{"compound": "GaAlAs2", "space_group": "#156", "system": "P3m1 order with 50% unlike pairs", "method": "SevenNet-l3i5 (machine-learned potential)", "ΔE relative to the P3m1 ordered structure (17% unlike pairs) [meV/atom]": -2.408}
{"compound": "InAlP2", "space_group": "#156", "system": "P3m1 order with 33% unlike pairs", "method": "PET-MAD-S 1.6 (machine-learned potential)", "ΔE relative to the P3m1 ordered structure (17% unlike pairs) [meV/atom]": -0.093}
{"compound": "Ga2AlN3", "space_group": "#156", "system": "P3m1 order with 33% unlike pairs", "method": "HSE06 hybrid DFT", "remark": "doubtful: it includes the strain energy of another functional's geometry", "ΔE relative to the P3m1 ordered structure (17% unlike pairs) [meV/atom]": 0.690}
{"compound": "GaAlN2", "space_group": "#156", "system": "P3m1 order with 33% unlike pairs", "method": "DFT-LDA", "remark": "doubtful: it includes the strain energy of another functional's geometry", "ΔE relative to the P3m1 ordered structure (17% unlike pairs) [meV/atom]": 0.804}
{"compound": "Ga2AlSb3", "space_group": "#156", "system": "P3m1 order with 33% unlike pairs", "method": "RPBE", "remark": "doubtful: it includes the strain energy of another functional's geometry", "ΔE relative to the P3m1 ordered structure (17% unlike pairs) [meV/atom]": 0.141}
{"compound": "Al2AsP", "space_group": "#156", "system": "P3m1 order with 33% unlike pairs", "method": "r2SCAN meta-GGA", "remark": "doubtful: it includes the strain energy of another functional's geometry", "ΔE relative to the P3m1 ordered structure (17% unlike pairs) [meV/atom]": 0.033}
{"compound": "MgZnO2", "space_group": "#156", "system": "P3m1 order with 33% unlike pairs", "method": "DFT (PBEsol)", "ΔE relative to the P3m1 ordered structure (17% unlike pairs) [meV/atom]": -3.959}
{"compound": "CuPt-ordered In2PAs", "method": "PET-MAD-S 1.6+D3(BJ) (machine-learned potential)", "ΔE relative to the P3m1 ordered structure (17% unlike pairs) [meV/atom]": -0.255}
{"compound": "YSc3Al2N6", "space_group": "#164", "method": "r2SCAN meta-GGA", "ΔE relative to the P3m1 ordered structure (17% unlike pairs) [meV/atom]": 3.099}
{"compound": "Ga2AlAs3", "space_group": "P3m1", "system": "P3m1 order with 33% unlike pairs", "method": "r2SCAN+D3(BJ)", "remark": "doubtful: it includes the strain energy of another functional's geometry", "ΔE relative to the P3m1 ordered structure (17% unlike pairs) [meV/atom]": 0.794}
{"compound": "In4Se3S", "space_group": "P-6m2", "method": "DFT-LDA", "remark": "doubtful: it includes the strain energy of another functional's geometry", "ΔE relative to the P3m1 ordered structure (17% unlike pairs) [meV/atom]": 0.012}
{"compound": "GaAl2N3", "space_group": "#186", "method": "MACE-MPA-0+D3(BJ) (machine-learned potential)", "ΔE relative to the P3m1 ordered structure (17% unlike pairs) [meV/atom]": 1.547}
{"compound": "NbW2C3", "space_group": "#187", "system": "P3m1 order with 33% unlike pairs", "method": "WC", "remark": "doubtful: it includes the strain energy of another functional's geometry", "ΔE relative to the P3m1 ordered structure (17% unlike pairs) [meV/atom]": -440.5}